## Sc5Ir6Ga (Immm, orthorhombic)
DFT-r2SCAN results
ε2 at 3 eV excluding the intraband (Drude) term: 8.5
ε2 at 5 eV excluding the intraband (Drude) term: 18

## Pt5Sn (C2/m, monoclinic)
DFT-r2SCAN results
ε2 at 0.5 eV excluding the intraband (Drude) term: 99
ε2 at 0.75 eV excluding the intraband (Drude) term: 64
ε2 at 1 eV excluding the intraband (Drude) term: 49
ε2 at 1.25 eV excluding the intraband (Drude) term: 46
ε2 at 1.5 eV excluding the intraband (Drude) term: 38
ε2 at 2 eV excluding the intraband (Drude) term: 23